Simulation summary

Formula & Space group & Case & Functional & Result \\
\hline
Co2FeSn & Fm-3m & on the lattice of Os2FeSn & PBEsol & average distance from each atom to its closest neighbor 2.678 Å; ⟨d⟩ from the Co site to its 8 NNs 2.678 Å \\
HfSi3O8 & P3m1 & on the lattice of GeSi3O8 & LDA & average distance from each atom to its closest neighbor 1.581 Å; ⟨d⟩ from the Hf site to its 4 NNs 1.831 Å \\